[r²SCAN] CaPtAl [Pnma]: bulk modulus B_0 = 90 GPa
[r²SCAN] CaBe2P2 [P-3m1]: bulk modulus B_0 = 85 GPa
[r²SCAN] CeOs3B2 [P6/mmm]: bulk modulus B_0 = 276 GPa
[r2SCAN+rVV10] K2Ti6O12S [C2/m]: bulk modulus B_0 = 107 GPa
[r²SCAN] Be2Al2O5 [C2/c]: bulk modulus B_0 = 215 GPa
[r²SCAN] NbGaSi [P3212]: bulk modulus B_0 = 155 GPa
[r²SCAN] tungsten dioxide [Pmn21]: bulk modulus B_0 = 204 GPa
[r²SCAN] Ta3Re3BeSi2 [P-62m]: bulk modulus B_0 = 278 GPa